Relaxed structures from a DFT study of Ag on Zn's site next to In on Zn's site in ZnO (P63mc)

They can include metastable forms and reference structures, such as a clean host or a free molecule. Learned potentials proposed many of the starting structures, and made any amorphous part.

A periodic cell (AgInO150Zn148, charge +1, net moment 1 μB), relaxed in HSE06:
300
Lattice="16.2469 0 0 -8.1234 14.0702 0 0 0 15.663" pbc="T T T"
Zn 0.019 1.83 0.004
Zn 9.723 1.817 0.006
Zn 13.012 1.786 0.007
Zn -1.526 4.56 0.042
Zn 0.074 7.486 0.007
Zn -4.979 10.413 0.03
Zn -1.603 10.396 0.01
Zn 0.004 13.142 -0.001
Zn -6.526 13.152 0
O -0.005 1.869 1.987
O 3.249 1.878 1.977
O 6.506 1.883 1.979
O 9.755 1.888 1.983
O 12.991 1.877 1.983
O -1.623 4.667 2.004
O 1.626 4.687 1.979
O 4.881 4.693 1.977
O 8.138 4.696 1.975
O 11.386 4.7 2.025
O -3.206 7.528 2.028
O 0.012 7.497 1.984
O 3.256 7.504 1.98
O 6.506 7.505 1.98
O 9.758 7.51 1.976
O -4.892 10.333 2.002
O -1.621 10.335 1.985
O 1.616 10.315 1.975
O 4.865 10.318 1.976
O 8.113 10.32 1.981
O -6.51 13.136 1.985
O -3.251 13.138 1.979
O 0.004 13.143 1.983
O 3.242 13.134 1.978
O 6.488 13.131 1.98
Zn 1.63 0.94 2.612
Zn 4.876 0.945 2.602
Zn 8.121 0.942 2.615
Zn 11.369 0.928 2.62
Zn 14.624 0.927 2.617
Zn 0.025 3.737 2.629
Zn 3.258 3.752 2.604
Zn 6.499 3.756 2.607
Zn -1.591 6.55 2.628
Zn 1.642 6.56 2.613
Zn 4.88 6.568 2.607
Zn 8.127 6.575 2.612
Zn 11.388 6.629 2.63
Zn -3.251 9.424 2.62
Zn -0.004 9.378 2.61
Zn 3.242 9.38 2.605
Zn 6.487 9.382 2.606
Zn 9.732 9.391 2.622
Zn -4.879 12.217 2.618
Zn -1.625 12.214 2.614
Zn 1.62 12.189 2.606
Zn 4.865 12.19 2.607
Zn 8.115 12.196 2.61
Zn 9.718 3.74 2.654
Zn 13.031 3.722 2.67
O 1.625 0.941 4.593
O 4.878 0.943 4.586
O 8.13 0.946 4.595
O 11.371 0.941 4.599
O 14.617 0.94 4.597
O 0.001 3.751 4.605
O 3.254 3.754 4.587
O 6.508 3.758 4.589
O 9.756 3.759 4.613
O 12.997 3.752 4.627
O -1.62 6.561 4.606
O 1.627 6.565 4.594
O 4.878 6.567 4.589
O 8.133 6.568 4.593
O 11.384 6.574 4.597
O -3.25 9.387 4.6
O -0.005 9.378 4.592
O 3.245 9.38 4.588
O 6.495 9.381 4.588
O 9.746 9.38 4.601
O -4.875 12.201 4.598
O -1.624 12.2 4.595
O 1.622 12.194 4.589
O 4.869 12.195 4.589
O 8.119 12.196 4.591
Zn 0.001 1.87 5.222
Zn 3.252 1.878 5.214
Zn 6.499 1.881 5.216
Zn 9.75 1.876 5.236
Zn 12.996 1.866 5.241
Zn -1.615 4.69 5.245
Zn 1.634 4.69 5.22
Zn 4.877 4.692 5.214
Zn 8.121 4.697 5.232
Zn 11.376 4.703 5.246
Zn -3.236 7.515 5.233
Zn 0.009 7.506 5.225
Zn 3.254 7.506 5.216
Zn 6.5 7.507 5.213
Zn 9.751 7.508 5.232
Zn -4.877 10.326 5.222
Zn -1.621 10.326 5.223
Zn 1.622 10.318 5.216
Zn 4.869 10.318 5.215
Zn 8.116 10.321 5.216
Zn -6.504 13.135 5.217
Zn -3.249 13.14 5.217
Zn 0.002 13.136 5.218
Zn 3.246 13.128 5.218
Zn 6.493 13.129 5.217
O -0.001 1.873 7.203
O 3.251 1.878 7.197
O 6.5 1.879 7.199
O 9.749 1.882 7.216
O 12.995 1.876 7.219
O -1.625 4.691 7.226
O 1.628 4.691 7.202
O 4.877 4.692 7.197
O 8.127 4.691 7.212
O 11.374 4.698 7.227
O -3.247 7.506 7.217
O 0 7.504 7.208
O 3.25 7.505 7.199
O 6.5 7.506 7.196
O 9.757 7.502 7.214
O -4.872 10.321 7.205
O -1.626 10.32 7.207
O 1.622 10.318 7.199
O 4.87 10.318 7.198
O 8.118 10.319 7.197
O -6.503 13.133 7.199
O -3.248 13.136 7.199
O 0.001 13.135 7.201
O 3.246 13.131 7.201
O 6.493 13.131 7.2
Zn 1.628 0.938 7.821
Zn 4.874 0.941 7.823
Zn 8.119 0.939 7.825
Zn 11.37 0.931 7.831
Zn 14.625 0.932 7.827
Zn 0.01 3.747 7.823
Zn 12.997 3.75 7.842
Zn 3.254 3.752 7.822
Zn 6.496 3.753 7.825
Zn 9.748 3.756 7.843
Zn -1.621 6.571 7.839
Zn 1.63 6.566 7.825
Zn 4.875 6.568 7.821
Zn 8.12 6.571 7.823
Zn -3.25 9.387 7.834
Zn 0 9.382 7.827
Zn 3.247 9.38 7.824
Zn 6.494 9.382 7.822
Zn 9.744 9.388 7.816
Zn -4.875 12.202 7.818
Zn -1.626 12.199 7.823
Zn 1.622 12.192 7.825
Zn 4.871 12.191 7.824
Zn 8.12 12.195 7.821
Zn 11.379 6.573 7.855
O 1.628 0.938 9.804
O 4.874 0.94 9.807
O 8.12 0.938 9.81
O 11.369 0.93 9.815
O 14.624 0.932 9.811
O 0.01 3.745 9.807
O 12.994 3.746 9.833
O 3.253 3.751 9.806
O 6.498 3.753 9.81
O 9.751 3.756 9.835
O -1.623 6.568 9.829
O 1.627 6.564 9.81
O 4.875 6.567 9.805
O 8.119 6.569 9.806
O -3.252 9.383 9.825
O -0.003 9.38 9.813
O 3.243 9.38 9.809
O 6.492 9.381 9.806
O 9.74 9.39 9.799
O -4.876 12.203 9.802
O -1.628 12.198 9.808
O 1.62 12.19 9.811
O 4.869 12.192 9.809
O 8.12 12.196 9.805
O 11.382 6.57 9.852
Zn 0.004 1.868 10.427
Zn 3.25 1.876 10.429
Zn 6.495 1.877 10.43
Zn 9.744 1.865 10.424
Zn 12.998 1.856 10.425
Zn -1.61 4.681 10.409
Zn 1.632 4.688 10.429
Zn 4.872 4.693 10.429
Zn 8.112 4.698 10.426
Zn 11.375 4.688 10.45
Zn 0.012 7.507 10.433
Zn 3.252 7.504 10.429
Zn 6.493 7.508 10.431
Zn 9.733 7.52 10.413
Zn -4.887 10.331 10.416
Zn -1.621 10.327 10.43
Zn 1.622 10.316 10.436
Zn 4.868 10.316 10.431
Zn 8.113 10.323 10.428
Zn -6.503 13.133 10.426
Zn -3.253 13.136 10.43
Zn -0.002 13.131 10.428
Zn 3.245 13.122 10.435
Zn 6.495 13.125 10.43
Zn -3.234 7.518 10.452
O 12.996 1.848 12.418
O -0.001 1.862 12.412
O 3.249 1.876 12.414
O 6.497 1.878 12.417
O 9.746 1.863 12.417
O -1.605 4.662 12.4
O 1.631 4.687 12.415
O 4.873 4.693 12.414
O 8.115 4.7 12.418
O 0.012 7.501 12.423
O 3.254 7.504 12.415
O 6.495 7.508 12.417
O 9.727 7.529 12.397
O -4.901 10.337 12.401
O -1.623 10.329 12.42
O 1.613 10.312 12.425
O 4.862 10.315 12.418
O 8.104 10.324 12.413
O -6.511 13.134 12.41
O -3.255 13.135 12.416
O 0 13.132 12.414
O 3.24 13.122 12.423
O 6.489 13.122 12.416
O 11.381 4.681 12.47
O -3.217 7.525 12.47
Zn 1.63 0.934 13.036
Zn 4.871 0.94 13.04
Zn 8.112 0.931 13.035
Zn 11.366 0.921 13.039
Zn 14.633 0.919 13.036
Zn 0.026 3.73 13.036
Zn 3.255 3.748 13.039
Zn 9.715 3.733 12.982
Zn 13.034 3.717 12.975
Zn 6.487 3.751 13.035
Zn -1.585 6.525 13.013
Zn 1.641 6.559 13.04
Zn 4.875 6.567 13.04
Zn 8.117 6.578 13.041
Zn 11.355 6.607 12.967
Zn -3.271 9.442 13.014
Zn -0.009 9.377 13.044
Zn 3.241 9.376 13.041
Zn 6.486 9.382 13.039
Zn 9.729 9.402 13.035
Zn -4.886 12.212 13.042
Zn -1.629 12.209 13.038
Zn 1.615 12.187 13.042
Zn 4.867 12.186 13.04
Zn 8.118 12.196 13.039
O 11.261 6.602 14.942
O 1.637 0.937 15.021
O 4.875 0.947 15.025
O 8.111 0.937 15.023
O 11.363 0.932 15.033
O 14.633 0.916 15.027
O 0.063 3.684 15.02
O 3.264 3.745 15.024
O 6.488 3.748 15.023
O 9.69 3.708 15.011
O 13.057 3.687 15.01
O -1.436 6.362 15.006
O 1.668 6.549 15.026
O 4.883 6.563 15.027
O 8.112 6.569 15.031
O -0.034 9.361 15.039
O 3.232 9.377 15.029
O 6.477 9.382 15.028
O 9.711 9.417 15.024
O -3.323 9.664 15.004
O -1.619 12.241 15.023
O 1.612 12.185 15.031
O 4.861 12.191 15.029
O 8.111 12.2 15.028
O -4.903 12.257 15.024
Ag -2.939 7.7 15.524
In 11.383 4.707 15.619
Zn 3.253 1.875 15.653
Zn 6.489 1.876 15.656
Zn 1.65 4.677 15.655
Zn 4.869 4.693 15.654
Zn 8.063 4.707 15.658
Zn 3.272 7.506 15.659
Zn 6.489 7.513 15.657
Zn 9.704 7.566 15.656
Zn 1.609 10.309 15.653
Zn 4.853 10.316 15.654
Zn 8.081 10.334 15.659
Zn -3.261 13.146 15.653
Zn 3.237 13.112 15.656
Zn 6.487 13.111 15.659

A periodic cell (AgInO150Zn148), relaxed in HSE06:
300
Lattice="16.2469 0 0 -8.1234 14.0702 0 0 0 15.663" pbc="T T T"
Zn -0.001 1.882 0.018
Zn 6.499 1.882 0.018
Zn 9.749 1.875 -0.001
Zn 12.996 1.875 -0.001
Zn 1.596 4.704 0.043
Zn 4.902 4.704 0.043
Zn -1.627 10.313 0.001
Zn 8.124 10.313 0.001
Zn -6.503 13.115 0.02
Zn -3.246 13.115 0.02
Zn 0.003 13.132 0.001
Zn 3.249 13.131 -0.001
Zn 6.495 13.132 0.001
Zn 3.249 1.836 0.059
O -0.004 1.871 2.005
O 6.502 1.871 2.005
O 9.751 1.875 1.983
O 12.994 1.875 1.983
O -1.637 4.691 1.981
O 1.589 4.709 2.047
O 4.909 4.709 2.047
O 8.135 4.691 1.981
O 11.372 4.693 1.982
O -3.253 7.506 1.976
O -0.009 7.513 1.978
O 3.249 7.511 1.981
O 6.506 7.513 1.978
O 9.75 7.506 1.976
O -4.875 10.316 1.981
O -1.628 10.317 1.985
O 1.623 10.322 1.979
O 4.874 10.322 1.979
O 8.126 10.317 1.985
O -6.504 13.122 2.004
O -3.245 13.122 2.004
O 0.003 13.13 1.986
O 3.249 13.132 1.983
O 6.495 13.13 1.986
O 3.249 1.83 2.063
Zn 3.249 3.751 2.544
Zn 1.612 0.925 2.64
Zn 4.886 0.925 2.64
Zn 8.132 0.933 2.607
Zn 11.372 0.936 2.607
Zn 14.613 0.934 2.607
Zn -0.021 3.752 2.619
Zn 6.519 3.752 2.619
Zn 9.753 3.752 2.604
Zn 12.991 3.752 2.604
Zn -1.628 6.568 2.597
Zn 1.619 6.586 2.611
Zn 4.879 6.586 2.611
Zn 8.126 6.568 2.597
Zn 11.372 6.568 2.603
Zn -3.251 9.377 2.605
Zn 0 9.384 2.601
Zn 3.249 9.385 2.598
Zn 6.498 9.384 2.601
Zn 9.749 9.377 2.605
Zn -4.875 12.186 2.612
Zn -1.617 12.187 2.611
Zn 1.627 12.193 2.607
Zn 4.87 12.193 2.607
Zn 8.114 12.187 2.611
O 1.618 0.932 4.634
O 4.879 0.932 4.634
O 8.134 0.932 4.592
O 11.372 0.936 4.592
O 14.61 0.932 4.592
O 3.249 3.75 4.584
O -0.017 3.752 4.605
O 6.515 3.752 4.605
O 9.753 3.751 4.59
O 12.992 3.751 4.59
O -1.632 6.57 4.584
O 1.62 6.584 4.597
O 4.878 6.584 4.597
O 8.129 6.57 4.584
O 11.372 6.568 4.59
O -3.251 9.38 4.592
O -0.001 9.387 4.587
O 3.249 9.392 4.582
O 6.498 9.387 4.587
O 9.748 9.38 4.592
O -4.875 12.186 4.598
O -1.619 12.191 4.596
O 1.627 12.195 4.592
O 4.871 12.195 4.592
O 8.117 12.191 4.596
Zn -0.02 1.877 5.204
Zn 3.249 1.886 5.209
Zn 6.518 1.877 5.204
Zn 9.753 1.879 5.215
Zn 12.991 1.879 5.215
Zn -1.639 4.699 5.212
Zn 1.621 4.697 5.172
Zn 4.877 4.697 5.172
Zn 8.136 4.699 5.212
Zn 11.372 4.694 5.215
Zn -3.252 7.505 5.216
Zn -0.011 7.511 5.206
Zn 3.249 7.518 5.2
Zn 6.509 7.511 5.206
Zn 9.75 7.505 5.216
Zn -4.875 10.31 5.221
Zn -1.625 10.313 5.215
Zn 1.624 10.319 5.213
Zn 4.873 10.319 5.213
Zn 8.123 10.313 5.215
Zn -6.502 13.114 5.212
Zn -3.247 13.114 5.212
Zn 0.005 13.129 5.216
Zn 3.249 13.132 5.216
Zn 6.493 13.129 5.216
O -0.022 1.876 7.191
O 3.249 1.88 7.246
O 6.52 1.876 7.191
O 9.753 1.88 7.2
O 12.991 1.88 7.2
O -1.638 4.699 7.195
O 1.61 4.704 7.173
O 4.888 4.704 7.172
O 8.136 4.699 7.195
O 11.372 4.694 7.2
O -3.253 7.506 7.201
O -0.016 7.514 7.188
O 3.249 7.52 7.181
O 6.514 7.514 7.188
O 9.75 7.506 7.201
O -4.875 10.316 7.207
O -1.627 10.315 7.2
O 1.623 10.321 7.198
O 4.874 10.321 7.198
O 8.125 10.315 7.2
O -6.501 13.113 7.202
O -3.248 13.113 7.202
O 0.003 13.131 7.202
O 3.249 13.133 7.202
O 6.495 13.131 7.202
Zn 1.588 0.921 7.75
Zn 4.909 0.921 7.75
Zn 3.249 3.802 7.738
Zn 8.14 0.934 7.824
Zn 11.372 0.938 7.826
Zn 14.604 0.934 7.824
Zn -0.013 3.758 7.792
Zn 6.511 3.758 7.793
Zn 9.751 3.755 7.827
Zn 12.993 3.755 7.827
Zn -1.628 6.571 7.828
Zn 1.619 6.59 7.786
Zn 4.879 6.59 7.786
Zn 8.126 6.571 7.828
Zn 11.372 6.567 7.827
Zn -3.249 9.378 7.828
Zn 0.001 9.383 7.824
Zn 3.249 9.386 7.826
Zn 6.497 9.383 7.824
Zn 9.746 9.378 7.828
Zn -4.875 12.186 7.831
Zn -1.614 12.184 7.823
Zn 1.628 12.192 7.827
Zn 4.87 12.192 7.827
Zn 8.111 12.184 7.823
O 1.555 0.906 9.769
O 4.942 0.906 9.769
O 8.147 0.927 9.809
O 11.372 0.934 9.81
O 14.598 0.927 9.809
O -0.015 3.737 9.772
O 6.512 3.737 9.772
O 3.249 3.839 9.762
O 9.75 3.751 9.81
O 12.994 3.751 9.81
O -1.623 6.567 9.812
O 1.622 6.617 9.761
O 4.875 6.617 9.762
O 8.12 6.567 9.812
O 11.372 6.569 9.812
O -3.251 9.383 9.814
O 0.001 9.389 9.806
O 3.249 9.394 9.809
O 6.497 9.389 9.806
O 9.748 9.383 9.814
O -4.875 12.208 9.821
O -1.608 12.185 9.807
O 1.628 12.194 9.811
O 4.869 12.193 9.811
O 8.106 12.185 9.807
Zn -0.068 1.89 10.444
In 3.249 1.894 10.412
Zn 6.565 1.89 10.444
Zn 9.762 1.881 10.441
Zn 12.983 1.881 10.441
Zn -1.628 4.691 10.442
Zn 8.125 4.691 10.442
Zn 11.372 4.693 10.437
Zn 1.56 4.765 10.4
Zn 4.938 4.765 10.401
Zn -3.249 7.503 10.44
Zn -0.002 7.516 10.443
Zn 3.249 7.516 10.431
Zn 6.5 7.516 10.443
Zn 9.746 7.503 10.44
Zn -4.875 10.314 10.443
Zn -1.621 10.309 10.441
Zn 1.625 10.319 10.439
Zn 4.873 10.319 10.439
Zn 8.118 10.308 10.441
Zn 0.011 13.125 10.444
Zn 3.249 13.131 10.438
Zn 6.486 13.125 10.444
Zn -6.527 13.083 10.456
Zn -3.222 13.082 10.456
O 1.384 4.819 12.308
O 5.112 4.818 12.308
O 3.249 1.614 12.411
O -0.007 1.867 12.421
O 6.504 1.867 12.421
O 9.752 1.87 12.426
O 12.993 1.87 12.426
O -1.672 4.688 12.419
O 8.169 4.688 12.419
O 11.372 4.692 12.419
O -3.253 7.507 12.422
O -0.024 7.544 12.42
O 3.249 7.512 12.416
O 6.521 7.544 12.42
O 9.751 7.507 12.422
O -4.875 10.32 12.425
O -1.628 10.319 12.422
O 1.626 10.325 12.424
O 4.872 10.325 12.424
O 8.126 10.319 12.422
O -6.521 13.097 12.427
O -3.228 13.097 12.427
O 0.004 13.132 12.428
O 3.249 13.133 12.423
O 6.493 13.132 12.428
Zn -1.621 6.563 13.036
Zn 1.609 6.587 13.049
Zn 4.888 6.586 13.049
Zn 8.118 6.563 13.037
Zn 11.372 6.566 13.044
Zn -3.25 9.379 13.047
Zn 3.249 9.38 13.047
Zn 9.748 9.379 13.047
Zn 1.574 0.894 13.103
Zn 4.923 0.894 13.103
Zn 8.133 0.935 13.059
Zn 11.372 0.933 13.054
Zn 14.612 0.935 13.059
Zn 9.764 3.747 13.054
Zn 12.98 3.747 13.054
Zn -0.031 3.756 13.057
Zn 6.529 3.756 13.057
Zn -0.002 9.396 13.054
Zn 6.499 9.395 13.054
Zn -4.875 12.197 13.055
Zn -1.607 12.179 13.064
Zn 1.63 12.195 13.052
Zn 4.868 12.195 13.052
Zn 8.105 12.179 13.064
Ag 3.247 3.867 13.183
O 8.121 0.938 15.042
O 11.372 0.935 15.037
O 14.624 0.938 15.042
O -0.011 3.749 15.045
O 6.509 3.749 15.045
O 9.754 3.747 15.039
O 12.99 3.747 15.039
O -1.628 6.566 15.028
O 1.616 6.569 15.04
O 4.881 6.569 15.04
O 8.125 6.566 15.029
O 11.372 6.566 15.031
O -3.25 9.381 15.033
O -0.001 9.387 15.039
O 3.249 9.378 15.034
O 6.498 9.387 15.039
O 9.748 9.381 15.033
O -4.875 12.194 15.043
O -1.621 12.191 15.046
O 1.625 12.195 15.037
O 4.872 12.195 15.037
O 8.118 12.191 15.046
O 1.616 0.921 15.071
O 4.882 0.921 15.071
O 3.249 3.74 15.442
Zn -1.634 4.693 15.657
Zn 8.132 4.693 15.657
Zn 11.372 4.693 15.661
Zn -3.25 7.503 15.652
Zn -0.006 7.508 15.654
Zn 3.249 7.495 15.654
Zn 6.504 7.508 15.654
Zn 9.748 7.503 15.652
Zn -4.875 10.314 15.658
Zn 1.627 10.317 15.657
Zn 4.871 10.317 15.657

A periodic cell (AgInO150Zn148, charge +1, net moment 1 μB), relaxed in DD-r2SCAN (23.1% exact exchange):
300
Lattice="16.1289 0 0 -8.0644 13.968 0 0 0 15.5288" pbc="T T T"
Zn 0.02 1.812 0.006
Zn 9.652 1.805 0.009
Zn 12.919 1.77 0.01
Zn -1.512 4.518 0.046
Zn 0.075 7.426 0.008
Zn -4.948 10.341 0.034
Zn -1.591 10.324 0.012
Zn 8.019 10.26 -0.001
Zn 0.005 13.048 0.001
Zn -6.481 13.057 0.003
O -0.006 1.855 1.975
O 3.226 1.863 1.964
O 6.46 1.87 1.966
O 9.685 1.877 1.97
O 12.896 1.864 1.97
O -1.613 4.631 1.993
O 1.614 4.652 1.966
O 4.847 4.658 1.964
O 8.081 4.661 1.962
O 11.305 4.667 2.014
O 0.011 7.441 1.969
O 3.233 7.448 1.967
O 6.461 7.45 1.967
O -3.182 7.473 2.006
O 9.689 7.455 1.965
O 1.602 10.239 1.96
O 4.828 10.242 1.962
O 8.054 10.244 1.968
O -4.858 10.257 1.991
O -1.61 10.259 1.971
O -6.463 13.04 1.972
O -3.228 13.041 1.965
O 0.004 13.048 1.97
O 3.218 13.039 1.964
O 6.44 13.035 1.967
Zn 1.618 0.933 2.591
Zn 4.842 0.938 2.58
Zn 8.064 0.936 2.595
Zn 11.286 0.921 2.601
Zn 14.516 0.92 2.597
Zn 0.025 3.709 2.61
Zn 3.235 3.724 2.582
Zn 6.454 3.73 2.587
Zn 9.651 3.714 2.636
Zn -1.582 6.5 2.607
Zn 1.63 6.512 2.592
Zn 4.846 6.52 2.586
Zn 8.07 6.526 2.593
Zn 11.309 6.581 2.61
Zn -0.006 9.307 2.589
Zn 3.217 9.311 2.583
Zn 6.439 9.313 2.585
Zn 9.66 9.321 2.603
Zn -3.229 9.354 2.598
Zn -4.844 12.128 2.598
Zn -1.612 12.125 2.594
Zn 1.608 12.098 2.585
Zn 4.829 12.1 2.586
Zn 8.055 12.107 2.589
Zn 12.934 3.694 2.654
O 4.844 0.936 4.549
O 1.614 0.934 4.557
O 8.072 0.939 4.56
O 11.289 0.934 4.565
O 14.51 0.933 4.562
O 0.001 3.724 4.572
O 3.231 3.726 4.55
O 6.462 3.731 4.553
O 9.687 3.733 4.582
O 12.902 3.725 4.597
O -1.609 6.512 4.57
O 1.616 6.517 4.558
O 4.844 6.519 4.553
O 8.076 6.52 4.559
O 11.303 6.526 4.562
O -3.226 9.317 4.563
O -0.005 9.309 4.556
O 3.221 9.312 4.551
O 6.447 9.313 4.552
O 9.675 9.31 4.568
O -4.839 12.112 4.563
O -1.611 12.111 4.559
O 1.61 12.104 4.553
O 4.833 12.105 4.553
O 8.06 12.107 4.556
Zn 0 1.856 5.179
Zn 3.229 1.864 5.17
Zn 6.453 1.867 5.173
Zn 9.68 1.863 5.196
Zn 12.901 1.852 5.201
Zn -1.603 4.656 5.205
Zn 1.623 4.656 5.177
Zn 4.843 4.657 5.17
Zn 8.063 4.663 5.191
Zn 11.294 4.671 5.208
Zn -3.212 7.46 5.193
Zn 0.008 7.45 5.182
Zn 3.231 7.451 5.172
Zn 6.454 7.452 5.17
Zn 9.683 7.452 5.192
Zn -1.61 10.25 5.18
Zn 1.61 10.242 5.172
Zn 4.833 10.242 5.171
Zn 8.056 10.246 5.173
Zn -4.84 10.25 5.179
Zn -6.457 13.039 5.173
Zn -3.225 13.045 5.174
Zn 0.003 13.041 5.175
Zn 3.221 13.032 5.175
Zn 6.445 13.033 5.174
O -0.001 1.859 7.145
O 3.228 1.864 7.138
O 6.453 1.865 7.14
O 1.618 4.656 7.143
O 4.843 4.657 7.138
O 3.228 7.45 7.14
O 6.454 7.451 7.138
O -4.836 10.245 7.147
O -1.614 10.244 7.149
O 1.61 10.242 7.141
O 4.834 10.242 7.139
O 8.059 10.244 7.139
O -6.455 13.037 7.14
O -3.224 13.041 7.14
O 0.001 13.039 7.143
O 3.222 13.035 7.143
O 6.446 13.035 7.141
O 9.679 1.869 7.161
O 12.901 1.862 7.165
O -1.613 4.656 7.172
O 8.07 4.656 7.157
O 11.293 4.666 7.174
O 0.001 7.448 7.151
O 9.688 7.446 7.16
O -3.223 7.451 7.162
Zn 1.617 0.931 7.755
Zn 4.839 0.934 7.757
Zn 8.061 0.931 7.76
Zn 11.288 0.923 7.767
Zn 14.52 0.924 7.762
Zn 0.011 3.719 7.757
Zn 3.232 3.724 7.756
Zn 6.45 3.725 7.76
Zn 9.679 3.729 7.783
Zn 12.902 3.722 7.781
Zn -1.608 6.523 7.777
Zn 1.618 6.518 7.759
Zn 4.841 6.519 7.755
Zn 8.062 6.523 7.758
Zn 11.299 6.526 7.797
Zn -3.225 9.318 7.771
Zn 0.001 9.313 7.762
Zn 3.223 9.312 7.758
Zn 6.446 9.313 7.756
Zn 9.673 9.32 7.75
Zn -4.839 12.113 7.752
Zn -1.614 12.11 7.757
Zn 1.61 12.102 7.76
Zn 4.835 12.102 7.759
Zn 8.061 12.106 7.755
O 1.617 0.931 9.723
O 4.84 0.933 9.726
O 8.061 0.931 9.729
O 11.286 0.921 9.736
O 14.518 0.924 9.731
O 0.012 3.716 9.726
O 3.231 3.723 9.725
O 6.452 3.725 9.73
O 1.617 6.515 9.729
O 4.841 6.518 9.724
O 8.061 6.521 9.727
O -3.228 9.315 9.747
O -0.003 9.311 9.733
O 3.22 9.311 9.728
O 6.445 9.312 9.726
O 9.669 9.322 9.718
O -4.84 12.115 9.72
O -1.616 12.109 9.727
O 1.609 12.1 9.73
O 4.834 12.102 9.729
O 8.061 12.107 9.724
O 9.682 3.73 9.761
O 12.899 3.718 9.758
O -1.611 6.52 9.753
O 11.303 6.523 9.78
Zn 12.904 1.841 10.338
Zn 0.005 1.853 10.339
Zn 3.227 1.862 10.34
Zn 6.448 1.863 10.342
Zn 9.674 1.851 10.338
Zn -1.596 4.645 10.321
Zn 1.622 4.653 10.341
Zn 4.838 4.658 10.341
Zn 8.053 4.664 10.34
Zn 3.23 7.449 10.341
Zn 0.015 7.452 10.346
Zn 6.447 7.453 10.344
Zn 9.663 7.466 10.326
Zn 1.611 10.241 10.349
Zn 4.833 10.24 10.343
Zn 8.054 10.247 10.34
Zn -4.852 10.257 10.327
Zn -1.608 10.253 10.342
Zn -6.456 13.038 10.337
Zn -3.229 13.041 10.341
Zn -0.002 13.036 10.34
Zn 3.221 13.025 10.348
Zn 6.448 13.028 10.343
Zn 11.294 4.654 10.371
Zn -3.207 7.465 10.373
O 0 1.846 12.308
O 9.676 1.849 12.315
O 12.902 1.83 12.316
O 3.227 1.862 12.311
O 6.451 1.865 12.314
O -1.59 4.625 12.296
O 1.621 4.652 12.312
O 4.838 4.659 12.311
O 8.056 4.667 12.317
O 0.015 7.446 12.321
O 3.232 7.449 12.311
O 6.45 7.453 12.315
O 9.657 7.476 12.295
O 1.601 10.236 12.322
O 4.826 10.239 12.315
O 8.044 10.249 12.31
O -4.867 10.263 12.296
O -1.609 10.255 12.316
O -6.464 13.038 12.306
O -3.232 13.039 12.313
O 0.001 13.037 12.31
O 3.216 13.025 12.321
O 6.441 13.025 12.313
O 11.302 4.648 12.378
O -3.187 7.474 12.377
Zn 1.619 0.927 12.926
Zn 4.837 0.933 12.93
Zn 8.053 0.924 12.925
Zn 11.284 0.912 12.93
Zn 14.528 0.91 12.926
Zn 0.029 3.701 12.926
Zn 3.233 3.72 12.929
Zn 6.441 3.724 12.925
Zn 9.644 3.705 12.874
Zn 12.944 3.686 12.867
Zn -1.568 6.473 12.905
Zn 1.632 6.51 12.929
Zn 4.841 6.518 12.93
Zn 8.06 6.531 12.933
Zn 11.275 6.564 12.857
Zn -0.01 9.307 12.934
Zn 3.217 9.307 12.931
Zn 6.438 9.314 12.929
Zn 9.657 9.335 12.925
Zn -3.248 9.38 12.904
Zn -4.85 12.123 12.932
Zn -1.616 12.121 12.928
Zn 1.602 12.097 12.932
Zn 4.831 12.097 12.93
Zn 8.059 12.107 12.929
O 11.185 6.564 14.819
O 1.626 0.929 14.895
O 4.841 0.94 14.9
O 8.052 0.931 14.897
O 11.28 0.924 14.909
O 14.529 0.906 14.902
O 0.068 3.653 14.894
O 3.243 3.717 14.899
O 6.442 3.72 14.898
O 9.619 3.681 14.886
O 12.968 3.654 14.884
O -1.421 6.306 14.881
O 1.66 6.5 14.9
O 4.85 6.515 14.902
O 8.057 6.522 14.908
O -0.039 9.289 14.914
O 3.206 9.308 14.904
O 6.428 9.313 14.903
O 9.638 9.352 14.898
O -3.302 9.605 14.878
O 1.599 12.094 14.906
O 4.824 12.101 14.904
O 8.052 12.111 14.902
O -4.869 12.17 14.899
O -1.607 12.156 14.897
Ag -2.909 7.65 15.384
Zn 3.23 1.86 15.52
Zn 6.443 1.862 15.523
Zn 1.64 4.641 15.522
Zn 4.835 4.658 15.522
Zn 8.007 4.672 15.526
In 11.305 4.675 15.484
Zn 3.251 7.45 15.526
Zn 6.444 7.458 15.525
Zn 9.635 7.515 15.526
Zn 1.593 10.231 15.52
Zn 4.815 10.24 15.521
Zn -3.237 13.05 15.52
Zn 3.211 13.016 15.524
Zn 6.438 13.014 15.527
